Compound  Symmetry  Case  experimental value  Functional  Remark  Calculated energy band gap [eV]
HgSbP  R3m  using the HgAsP cell parameters  -  HISS+SOC  doubtful: it relaxed to a cell whose proportions differ from the given one's by over 8%  0.64
Li2BaSiSe4  I-42m  -  band gap 2.47 eV (tetragonal)  HSE06  -  2.88
AlB2N3  C2/m  -  -  rev-vdW-DF2  -  2.88
MgAu$_{2}$Ga  Fm-3m  -  -  HSE06  -  0.00
L12 TiCo$_{3}$  Pm-3m  uniaxial strain ∥ [111]: -0.75%  -  PBEsol+DMFT  -  0.00
LaYO3  P-6m2  -1.6% biaxial strain in the (0001) plane  -  RS-DDH  -  4.04
PdPt$_{2}$Si$_{4}$  R-3m  under biaxial strain of -2.4% in the (0001) plane  -  HSE06  -  0.00
C$_{2}$N$_{2}$Te$_{3}$  Pnma  under biaxial strain of +1.2% in the (100) plane  -  HSEsol  -  2.27
HgGeO3  R-3c  -  -  TM  -  0.17
Al10N8AsP  C222  -  -  HSE06  -  0.00
C6H2B2Cl2Se4  P-1  at 2 GPa  -  HSE06+D3  -  3.72
Sb  Imma  -  Sb (amorphous): band gap 0.1 eV  HSE06+D3(BJ)  -  0.00